Simulation summary

Calculations on an I atom (bonded to Ti) of intact adsorbed TiI4 on clean CoSi2(111) with the surface stacking sequence Si/Co/Si (0.91 nm⁻² coverage) with RPBE ΔSCF on r2SCAN+rVV10 geometries (remark: not checked against measurements; partly dissociated, with a bond stretched by over 18%; at best metastable, as a reacted form is lower) yield a core-level I 3d5/2 binding-energy shift (relative to I bonded to Ti in gaseous titanium tetraiodide, after adding the adsorbate-free surface's work function) of -1.88 eV.
With RPBE ΔSCF on r2SCAN+rVV10 geometries, we obtain for an I atom (bonded to Hf, and to Ta of the surface; one of 4 alike) of intact adsorbed HfI4 on structurally distorted (100)-oriented cubic TaN with a bare surface (0.65 nm⁻² coverage) (remark: not checked against measurements; the thin slab distorts; the surface is metastable, as it has a lower form; the slab is probably too thin, so it may be 0.4 eV off) a ΔBE(I 3d5/2) vs. I bonded to Hf in HfI4(g) (adsorbate-free surface work function Φ added) of -2.59 eV.
Calculations on an I atom (bonded to Ga; accepting an H bond from O; one of 3 alike) of intact adsorbed GaI3 on (101) surface of α-cristobalite SiO2 with a single-silanol density of 4.9 nm⁻² (0.61 nm⁻² coverage) with HSE06 ΔSCF on r2SCAN+rVV10 geometries (remark: not checked against measurements) yield an I 3d5/2 XPS chemical shift referenced to the I atom bonded to Ga in the free GaI3 molecule of -0.91 eV.
Calculations on an I atom (bonded to C, and to Zr of the surface) of intact adsorbed EtI on hydroxylated monoclinic ZrO2(-111), with 4.5 bridging OH per nm² (coverage 0.75 per nm²) with HSE06 ΔSCF on r2SCAN+rVV10 geometries (remark: not checked against measurements) yield a core-level I 3d5/2 binding-energy shift (relative to I bonded to C in gaseous EtI) of -0.61 eV.
Calculations on an I atom (bonded to Si) of intact adsorbed SiI4 on clean (010)-oriented NiSi surface (Pnma convention, b shorter than a and c) (0.89 nm⁻² coverage) with PBEsol ΔSCF on r2SCAN+rVV10 geometries (remark: not checked against measurements; the thin slab distorts; the surface is metastable, as it has a lower form; partly dissociated, with a bond stretched by over 18%; at best metastable, as a reacted form is lower; a charge-transfer final state, so the main line may lie higher) yield a ΔBE(I 3d5/2) vs. I bonded to Si in SiI4(g) (adsorbate-free surface work function Φ added) of -2.08 eV.